DFT results

With HISS, we obtain for the (11-20) surface of Au2Sn3 (R-3c) (10.9 Å film) an electronic density of states near the Fermi level (within about 0.2 eV) of 0.390 states/eV per atom. Calculations on Co4PtNi4 (110) (I4/mmm, #139) (5.3 Å thin film) with r2SCAN yield an electronic density of states near the Fermi level (within about 0.2 eV) of 1.017 states/eV per atom, a spin polarization ratio near the Fermi energy of -72.16 % and a max. atomic spin moment ms of 2.143 μB. With PBEsol, we obtain for Ta2Nb (100) (I4/mmm, #139) (6.6 Å thin film) an electronic density of states near the Fermi level (within about 0.2 eV) of 1.304 states/eV per atom. With r2SCAN, we obtain for a (110) film of LaY4Au5 (film thickness ~10 Å) (remark: doubtful) an electronic density of states near the Fermi level (within about 0.2 eV) of 0.874 states/eV per atom. Calculations on L12 Fe3Ga (Pm-3m, #221) with r2SCAN yield an electronic density of states near the Fermi level (within about 0.2 eV) of 0.393 states/eV per atom, an average band velocity magnitude at EF of 3.541 10⁵ m/s, a spin polarization ratio near the Fermi energy of -43.65 % and a max. atomic spin moment ms of 2.586 μB. Experimentally, Fe3Ga (Fm-3m) has an ordered moment of 2.18 μB (for Fe, 298 K, site D). Calculations on MnFe7 (100) (I4/mmm, #139) (3.9 Å thin film) with PBEsol (remark: doubtful) yield an electronic density of states near the Fermi level (within about 0.2 eV) of 1.113 states/eV per atom, a spin polarization ratio near the Fermi energy of -37.75 % and a max. atomic spin moment ms of 3.027 μB. Calculations on TiPdNiAu (100) (I-4m2, #119) (9.6 Å thin film) with PBEsol yield an electronic density of states near the Fermi level (within about 0.2 eV) of 0.817 states/eV per atom. Calculations on Y4Ag3Zn (110) (P4/mmm, #123) (10.1 Å thin film) with HISS yield an electronic density of states near the Fermi level (within about 0.2 eV) of 0.746 states/eV per atom. Calculations on PtNiAgAl3 (11-20) (P3m1, #156) (5.8 Å thin film) with r2SCAN yield an electronic density of states near the Fermi level (within about 0.2 eV) of 0.401 states/eV per atom. With r2SCAN, we obtain for Zr3N2 (100) (Immm, #71) (9.8 Å thin film) an electronic density of states near the Fermi level (within about 0.2 eV) of 0.610 states/eV per atom. Calculations on the (100) surface of HfSnSe2Te2 (C2/m) (6.2 Å film) with PBEsol yield an electronic density of states near the Fermi level (within about 0.2 eV) of 0.274 states/eV per atom. Calculations on MnCo2Al (110) (Fm-3m, #225) (9.9 Å thin film) with LDA yield an electronic density of states near the Fermi level (within about 0.2 eV) of 1.030 states/eV per atom, a spin polarization ratio near the Fermi energy of 35.55 % and a max. atomic spin moment ms of 2.820 μB. With r2SCAN, we obtain for Ni5Si (10-10) (P-62m, #189) (11.0 Å thin film) an electronic density of states near the Fermi level (within about 0.2 eV) of 1.568 states/eV per atom. Calculations on TiMo2RuN4 (P-3m1) with PBEsol yield an electronic density of states near the Fermi level (within about 0.2 eV) of 0.641 states/eV per atom. Calculations on ordered Ta0.375Nb0.625 (P4/mmm, #123) with HSE06 yield an electronic density of states near the Fermi level (within about 0.2 eV) of 1.218 states/eV per atom. With r2SCAN, we obtain for Zr2Sb (100) (I4/mmm, #139) (8.2 Å thin film) an electronic density of states near the Fermi level (within about 0.2 eV) of 1.044 states/eV per atom.